Calculated properties

| formula | symmetry | method | calculated layer band gap [eV] |
|---|---|---|---|
| As | Cmce | hybrid DFT (HSE06) | 1.41 |